Computed values

Crystal  Symmetry  Case  Method  Remark  Result
TiZrSeTe3  P3m1  -  PBEsol  doubtful: it includes the strain energy of another functional's geometry  ΔHf -0.80 eV atom⁻¹
SO2  P212121  at 4 GPa  r2SCAN+D3(BJ)  -  wavenumber of the lowest-lying optical phonon at the Brillouin zone centre (negative if imaginary) 86.15 cm⁻¹